Calculated properties

Q: What does hybrid DFT (HSE06) give for Ti3Te4(1 1 0) surface (No. 12) (3.6 Å slab) (remark: doubtful: it includes the strain energy of another functional's geometry)?
A: The γ_surf is 0.61 J/m^2.

Q: What does DFT (LDA) give for the (010) surface of PdNiGe2 (P21/m) (7.0 Å film) (remark: doubtful: it includes the strain energy of another functional's geometry)?
A: The γ_surf is 1.58 J/m^2.

Task: estimate the DFT (r2SCAN) result for Ni substituting for Pb in alpha-lead dioxide (substituted fraction x = 1/8).
Answer: unit cell dimension a 4.946 angstrom, unit-cell edge length b 5.847 angstrom, lattice parameter c 5.378 angstrom, average distance from the dopant site to its 6 nearest neighbors 1.914 angstrom and change in cell volume per atom -5.460 %

Task: estimate the DFT-PBEsol result for SrPdAuSn2(1 0 0) surface (No. 129) (7.0 Å slab).
Answer: electron work function 3.85 eV